Simulation summary

| Formula | Symmetry | System | experiment | Theory | ΔE_f [eV/atom] |
|---|---|---|---|---|---|
| barite-type rubidium perchlorate | - | - | formation enthalpy -437.19 kJ/mol (298 K) | r2SCAN+rVV10 | -0.81 |
| VTi2NaO6 | Cmcm, #63 | - | - | r2SCAN+rVV10 | -2.98 |
| Pt3LuO4 | Pm-3n, #223 | no spin | - | r²SCAN | -1.18 |
| NaBiTe2 | I4/mcm | - | - | HSEsol | -0.42 |
| ThCu2BaTe4 | Cm, #8 | - | - | HSEsol | -1.13 |
| Sb2B4O9 | P1, #1 | - | - | GGA-PBE | -2.01 |
| RuMgLaBaO6 | R3, #146 | - | - | r²SCAN | -2.65 |
| Cu2TiF6 | P-31m | - | - | r2SCAN+U | -2.51 |
| niobium phosphide | I41md, #109 | - | - | r²SCAN | -1.11 |
| Lu2YbO4 | Fd-3m, #227 | - | - | r2SCANh | -3.65 |
| InYLi2O4 | I-4m2, #119 | - | - | r²SCAN | -2.52 |
| lithium hydrosulfide | Ama2, #40 | - | LiHS (phase not stated): formation enthalpy -60.1 kcal/mol, or -0.869 eV/atom (298 K) | r2SCAN+rVV10 | -0.87 |
| Li5OBr3 | Pmm2, #25 | - | - | GGA-PBE | -1.59 |
| Cu2Pt3Sr | Cmmm, #65 | - | - | r²SCAN | -0.47 |
| cadmium indium telluride | I-42m, #121 | - | - | r2SCAN+rVV10 | -0.47 |
| Al12Fe17Si11 | P4/mmm, #123 | - | - | r²SCAN | -0.23 |